First-principles data

Zr4IrCu (I422) by DFT (r2SCAN) → Bader partial charge averaged over Zr sites 0.85 e, Bader partial charge averaged over Ir sites -2.26 e, Bader partial charge averaged over Cu sites -1.15 e
NbRuRhIr (Pmmm) by DFT (r2SCAN) → Bader partial charge averaged over Nb sites 1.51 e, Bader partial charge averaged over Ru sites -0.23 e, Bader partial charge averaged over Rh sites -0.46 e, Bader partial charge averaged over Ir sites -0.83 e
CsK2(CO3)2 (C2/m) by DFT (r2SCAN) → Bader partial charge averaged over Cs sites 0.91 e, Bader partial charge averaged over K sites 0.88 e, Bader partial charge averaged over C sites 2.37 e, Bader partial charge averaged over O sites -1.24 e
CrPd14Sn (P4/mmm) by DFT (r2SCAN) → Bader partial charge averaged over Cr sites 1.04 e, Bader partial charge averaged over Pd sites -0.14 e, Bader partial charge averaged over Sn sites 0.95 e
Ta3SeBr7 (P3m1) by r2SCAN+rVV10 → Bader partial charge averaged over Ta sites 1.54 e, Bader partial charge averaged over Se sites -0.73 e, Bader partial charge averaged over Br sites -0.55 e
Sc2Pt9Zn (P4/mmm) by DFT (r2SCAN) → Bader partial charge averaged over Sc sites 1.72 e, Bader partial charge averaged over Pt sites -0.47 e, Bader partial charge averaged over Zn sites 0.78 e
CaGeIrO6 (P-31c) by DFT (r2SCAN) → Bader partial charge averaged over Ca sites 1.68 e, Bader partial charge averaged over Ge sites 2.52 e, Bader partial charge averaged over Ir sites 2.28 e, Bader partial charge averaged over O sites -1.08 e
La2RuSn2 (C2/m) by DFT (r2SCAN) → Bader partial charge averaged over La sites 1.34 e, Bader partial charge averaged over Ru sites -0.98 e, Bader partial charge averaged over Sn sites -0.85 e